Calculations on FeHg2Al3Ga3 (P-62m, hexagonal) with r2SCAN yield a magnetization M of 0.17 μB per atom.

With HSE06, we obtain for ZrCo2Al (Fm-3m) a density of states within about 0.4 eV of the Fermi energy of 0.449 states/eV per atom, a spin polarization near the Fermi level of 8.64 % and a largest atomic spin magnetic moment of 1.091 μ_B.

As measured, unstrained WSnO4 (β (cubic), P213) has a band gap of 2.7 eV (direct, approximate). Calculations on α-WSnO4 (+3% shear deformation between [001] and [100]) with AK13 yield a calculated Eg^dir of 1.827 eV.

Calculations on Pt5S8Se2 (P-3m1, trigonal) with r2SCAN+D3(BJ) yield a heat of formation of -0.49 eV per atom.

With r2SCAN+D3(BJ)+SOC, we obtain for C7H8Se (P21) (at 0.5 GPa) a mean atomic volume of 10.1 Å3/atom.

Calculations on Ti2Cr (I4/mmm, tetragonal) (under biaxial strain of -1.5% in the (001) plane) with PBEsol yield a mean atomic volume of 14.4 Å3/atom.

Calculations on BaSrTl2I6 (R3, rhombohedral) with HSE06 yield a calculated Eg^dir of 4.381 eV, a harmonic mean of the directional hole effective masses of 0.946 mₑ and a median optical excitation energy of 6.662 eV.

Calculations on BaRu2SbP (I4mm) (on the lattice of BaRu2AsP) with r2SCAN-L yield a density of states within about 0.2 eV of the Fermi energy of 0.404 states/eV per atom.